DFT-PBEsol gives SnNiF6 (space group R-3, rhombohedral) (uniaxially strained by -3% along [0001], zero transverse strain) a highest spin magnetic moment among all atomic sites of 1.685 μ_B, a ΔE vs. the undeformed cell of 3.224 meV/atom and an applied uniaxial stress (σ > 0 for tension) of -2.648 GPa.